CdZn3SnO6 [R3m, #160], neutral Sn antisite on the Zn site (site 2 of 3), pure-element reservoirs, 33-atom supercell by vdW-DF-cx (remark: doubtful: it includes the strain energy of another functional's geometry) => defect formation enthalpy ΔH_f -0.52 eV
In3AlP3Sb [Cm], neutral P-on-Al antisite, 32-atom cell, from the pure elements by r2SCAN => defect formation enthalpy ΔH_f 2.55 eV